Computed values

[vdW-DF-cx] trigonal GaIn2Sb3 [P3m1, #156], B atom occupying a Ga lattice site (BGa) (site 1 of 2), on 1 of 8 sublattice sites: calculated energy separation between the highest filled and lowest empty states = 0.000 eV
[HSE06 hybrid DFT] tetragonal CuAgSr(100) slab [I-4m2, #119], 6.4 Å thin film: calculated VBM–CBM gap = 0.00 eV